Calculated properties

Formula  Space group  System  Functional  Remark  Result
AuInSn2  P4mm  -  DFT-r2SCAN  -  formation energy 0.06 eV per atom
Co2MgMn  #123  biaxially strained by -2.25% in the (001) plane, cell otherwise fixed  DFT-HSE06  doubtful: it relaxed to a cell whose proportions differ from the given one's by over 8%  computed band gap 0.00 eV
YCoBN  P4/nmm  -  DFT-PBEsol  -  volume 11.0 Å³ per atom
Ag7AuSn2Sb2  Fmm2  -  PET-MAD-S 1.6 (machine-learned potential)  -  formation energy 0.07 eV per atom